Calculated properties

According to r2SCAN, Sc3AgZn8 (R3m) has an EFG tensor eigenvalue V_zz for Ag of 0.21 ×10²¹ V/m² and an electric field gradient asymmetry η at the silver nucleus of 0.00.

According to r2SCAN, Ti2RhZn (P4/mmm) has an EFG tensor eigenvalue V_zz for Ti of -2.60 ×10²¹ V/m², an electric field gradient asymmetry η at the titanium nucleus of 0.36, an absolute value of the nuclear quadrupole coupling constant of titanium of 15.5 MHz, a position of the highest-frequency peak in the titanium NQR spectrum of 3.29 MHz, an EFG tensor eigenvalue V_zz for Rh of 5.28 ×10²¹ V/m² and an electric field gradient asymmetry η at the rhodium nucleus of 0.00.

At the r2SCAN level, SrPt2AlSi (I-4m2) shows an EFG tensor eigenvalue V_zz for Sr of 5.24 ×10²¹ V/m², an electric field gradient asymmetry η at the strontium nucleus of 0.00, an absolute value of the nuclear quadrupole coupling constant of strontium of 38.7 MHz, a position of the highest-frequency peak in the strontium NQR spectrum of 6.44 MHz, an EFG tensor eigenvalue V_zz for Al of -0.49 ×10²¹ V/m² and an electric field gradient asymmetry η at the aluminum nucleus of 0.00.

At the r2SCAN level, Sc6Ni5Ga (Cmmm) shows an EFG tensor eigenvalue V_zz for Ga of -0.79 ×10²¹ V/m², an electric field gradient asymmetry η at the gallium nucleus of 0.01, an absolute value of the nuclear quadrupole coupling constant of gallium of 3.25 MHz and a position of the highest-frequency peak in the gallium NQR spectrum of 1.62 MHz.

According to r²SCAN+rVV10, CsYGeI6 (P312) has an EFG tensor eigenvalue V_zz for Cs of -3.74 ×10²¹ V/m², an electric field gradient asymmetry η at the cesium nucleus of 0.00, an absolute value of the nuclear quadrupole coupling constant of cesium of 0.310 MHz, a position of the highest-frequency peak in the cesium NQR spectrum of 0.066 MHz, an EFG tensor eigenvalue V_zz for Y of -0.067 ×10²¹ V/m² and an electric field gradient asymmetry η at the yttrium nucleus of 0.00.

According to r²SCAN+rVV10, CsLiLa2Se4 (Cmcm) has an EFG tensor eigenvalue V_zz for Cs of -3.17 ×10²¹ V/m², an electric field gradient asymmetry η at the cesium nucleus of 0.21, an absolute value of the nuclear quadrupole coupling constant of cesium of 0.263 MHz, a position of the highest-frequency peak in the cesium NQR spectrum of 0.056 MHz, an EFG tensor eigenvalue V_zz for Li of -0.063 ×10²¹ V/m² and an electric field gradient asymmetry η at the lithium nucleus of 0.27.

At the r²SCAN+U level, La2NiRhO6 (C2/m) shows an EFG tensor eigenvalue V_zz for La of 14.0 ×10²¹ V/m², an electric field gradient asymmetry η at the lanthanum nucleus of 0.93, an absolute value of the nuclear quadrupole coupling constant of lanthanum of 69.5 MHz, a position of the highest-frequency peak in the lanthanum NQR spectrum of 13.5 MHz, an EFG tensor eigenvalue V_zz for Ni of 0.23 ×10²¹ V/m² and an electric field gradient asymmetry η at the nickel nucleus of 0.42.

At the r2SCAN level, Er2CoSi2 (C2/m) shows an EFG tensor eigenvalue V_zz for Co of 5.18 ×10²¹ V/m², an electric field gradient asymmetry η at the cobalt nucleus of 0.80, an absolute value of the nuclear quadrupole coupling constant of cobalt of 52.6 MHz and a position of the highest-frequency peak in the cobalt NQR spectrum of 10.5 MHz.

At the r²SCAN+rVV10 level, BiSbO3 (R-3) shows an EFG tensor eigenvalue V_zz for Bi of -42.2 ×10²¹ V/m², an electric field gradient asymmetry η at the bismuth nucleus of 0.00, an absolute value of the nuclear quadrupole coupling constant of bismuth of 431 MHz, a position of the highest-frequency peak in the bismuth NQR spectrum of 71.8 MHz, an EFG tensor eigenvalue V_zz for Sb of -41.8 ×10²¹ V/m² and an electric field gradient asymmetry η at the antimony nucleus of 0.00.

At the r²SCAN+rVV10 level, C9H7NS (P212121) shows an EFG tensor eigenvalue V_zz for N of -9.27 ×10²¹ V/m², an electric field gradient asymmetry η at the nitrogen nucleus of 0.22, an absolute value of the nuclear quadrupole coupling constant of nitrogen of 4.58 MHz, a position of the highest-frequency peak in the nitrogen NQR spectrum of 3.68 MHz, an EFG tensor eigenvalue V_zz for S of 15.8 ×10²¹ V/m² and an electric field gradient asymmetry η at the sulfur nucleus of 0.45.

At the r2SCAN level, Ti3VIr2 (P-3m1) shows an EFG tensor eigenvalue V_zz for V of -0.21 ×10²¹ V/m², an electric field gradient asymmetry η at the vanadium nucleus of 0.00, an absolute value of the nuclear quadrupole coupling constant of vanadium of 0.269 MHz and a position of the highest-frequency peak in the vanadium NQR spectrum of 0.058 MHz.

At the r²SCAN+rVV10 level, SnNTe (P21/c) shows an EFG tensor eigenvalue V_zz for Sn of -5.64 ×10²¹ V/m², an electric field gradient asymmetry η at the tin nucleus of 0.04, an EFG tensor eigenvalue V_zz for N of -11.3 ×10²¹ V/m², an electric field gradient asymmetry η at the nitrogen nucleus of 0.02, an absolute value of the nuclear quadrupole coupling constant of nitrogen of 5.59 MHz and a position of the highest-frequency peak in the nitrogen NQR spectrum of 4.22 MHz.

According to r²SCAN+U, TlCoGaO4 (Imma) has an EFG tensor eigenvalue V_zz for Tl of 7.16 ×10²¹ V/m², an electric field gradient asymmetry η at the thallium nucleus of 0.13, an EFG tensor eigenvalue V_zz for Co of 11.1 ×10²¹ V/m², an electric field gradient asymmetry η at the cobalt nucleus of 0.34, an absolute value of the nuclear quadrupole coupling constant of cobalt of 113 MHz and a position of the highest-frequency peak in the cobalt NQR spectrum of 23.9 MHz.

At the r2SCAN level, Sc2Ni2Ag (P4/mbm) shows an EFG tensor eigenvalue V_zz for Sc of 2.50 ×10²¹ V/m², an electric field gradient asymmetry η at the scandium nucleus of 0.03, an absolute value of the nuclear quadrupole coupling constant of scandium of 13.3 MHz, a position of the highest-frequency peak in the scandium NQR spectrum of 2.85 MHz, an EFG tensor eigenvalue V_zz for Ni of 5.02 ×10²¹ V/m² and an electric field gradient asymmetry η at the nickel nucleus of 0.11.

At the r²SCAN+U level, Li2Mn5(PO4)4 (P-1) shows an EFG tensor eigenvalue V_zz for Li of 0.166 ×10²¹ V/m², an electric field gradient asymmetry η at the lithium nucleus of 0.32, an absolute value of the nuclear quadrupole coupling constant of lithium of 0.161 MHz and a position of the highest-frequency peak in the lithium NQR spectrum of 0.082 MHz.

According to r2SCAN, Fe4SnSb12 (Im-3) has an EFG tensor eigenvalue V_zz for Fe of 5.78 ×10²¹ V/m², an electric field gradient asymmetry η at the iron nucleus of 0.00, an EFG tensor eigenvalue V_zz for Sn of 0.00 ×10²¹ V/m², an EFG tensor eigenvalue V_zz for Sb of -19.7 ×10²¹ V/m², an electric field gradient asymmetry η at the antimony nucleus of 0.67 and an absolute value of the nuclear quadrupole coupling constant of antimony of 259 MHz.

According to r²SCAN+rVV10, Sr2BiInSe5 (Cmc21) has an EFG tensor eigenvalue V_zz for Bi of -14.9 ×10²¹ V/m², an electric field gradient asymmetry η at the bismuth nucleus of 0.16, an absolute value of the nuclear quadrupole coupling constant of bismuth of 152 MHz, a position of the highest-frequency peak in the bismuth NQR spectrum of 25.3 MHz, an EFG tensor eigenvalue V_zz for In of 8.40 ×10²¹ V/m² and an electric field gradient asymmetry η at the indium nucleus of 0.86.

At the r2SCAN level, SrAg2Zn3 (P6/mmm) shows an EFG tensor eigenvalue V_zz for Sr of 3.78 ×10²¹ V/m², an electric field gradient asymmetry η at the strontium nucleus of 0.00, an absolute value of the nuclear quadrupole coupling constant of strontium of 27.9 MHz, a position of the highest-frequency peak in the strontium NQR spectrum of 4.65 MHz, an EFG tensor eigenvalue V_zz for Ag of -6.80 ×10²¹ V/m² and an electric field gradient asymmetry η at the silver nucleus of 0.00.

At the r2SCAN level, CaZnSn (Pnma) shows an EFG tensor eigenvalue V_zz for Ca of 0.34 ×10²¹ V/m², an electric field gradient asymmetry η at the calcium nucleus of 0.67, an absolute value of the nuclear quadrupole coupling constant of calcium of 0.336 MHz, a position of the highest-frequency peak in the calcium NQR spectrum of 0.069 MHz, an EFG tensor eigenvalue V_zz for Zn of 2.95 ×10²¹ V/m² and an electric field gradient asymmetry η at the zinc nucleus of 0.17.

At the r2SCAN level, Ca2SnGe2 (P4/mbm) shows an EFG tensor eigenvalue V_zz for Ca of 1.67 ×10²¹ V/m², an electric field gradient asymmetry η at the calcium nucleus of 0.46, an absolute value of the nuclear quadrupole coupling constant of calcium of 1.65 MHz, a position of the highest-frequency peak in the calcium NQR spectrum of 0.346 MHz, an EFG tensor eigenvalue V_zz for Sn of -17.9 ×10²¹ V/m² and an electric field gradient asymmetry η at the tin nucleus of 0.00.

At the r2SCAN level, ScNi5 (F-43m) shows an EFG tensor eigenvalue V_zz for Sc of 0.00 ×10²¹ V/m².

At the r2SCAN level, γ-sodium hexafluorozirconate(IV) shows an EFG tensor eigenvalue V_zz for Zr of -6.04 ×10²¹ V/m², an electric field gradient asymmetry η at the zirconium nucleus of 0.47, an absolute value of the nuclear quadrupole coupling constant of zirconium of 25.7 MHz and a position of the highest-frequency peak in the zirconium NQR spectrum of 7.41 MHz.

At the r2SCAN level, Y3MgAg3In2 (Amm2) shows an EFG tensor eigenvalue V_zz for Mg of 0.21 ×10²¹ V/m², an electric field gradient asymmetry η at the magnesium nucleus of 0.54, an absolute value of the nuclear quadrupole coupling constant of magnesium of 0.994 MHz, a position of the highest-frequency peak in the magnesium NQR spectrum of 0.284 MHz, an EFG tensor eigenvalue V_zz for In of -7.22 ×10²¹ V/m² and an electric field gradient asymmetry η at the indium nucleus of 0.13.

At the r2SCAN level, LaPdIn (P-62m) shows an EFG tensor eigenvalue V_zz for La of 5.18 ×10²¹ V/m², an electric field gradient asymmetry η at the lanthanum nucleus of 0.56, an absolute value of the nuclear quadrupole coupling constant of lanthanum of 25.8 MHz, a position of the highest-frequency peak in the lanthanum NQR spectrum of 5.35 MHz, an EFG tensor eigenvalue V_zz for In of 2.62 ×10²¹ V/m² and an electric field gradient asymmetry η at the indium nucleus of 0.71.